First-principles data

crystal  case  functional  remark  Ni 2p3/2 BE (vs. EF, one-point calibration to experiment) [eV]
bare Ni(111)  surface Ni atom (bonded to 9 Ni, and to Cl of the adsorbate; level with the adsorbate-free surface's top heavy atom; one of 3 alike) beside reacted MoO2Cl2 (split into ClMoO2 (on Ni) and Cl (on Ni)), coverage 1.20 per nm²  PBEsol ΔSCF on r²SCAN+rVV10 geometries  its lab check passed, but had no case like this; its calibration, in a metal, may not carry over; other products may be lower; about the mean of a spin-split line  851.87